| compound | system | functional | remark | Hirshfeld moment of Mn [μB] | net spin moment [μB] |
|---|---|---|---|---|---|
| Mn single atom on pristine InSe monolayer, free-standing | at the energy maximum along the penetration reaction coordinate | r²SCAN+rVV10 | the spin state depends on the k-mesh; the top is a crossing of two electronic states | 4.07 | 3 |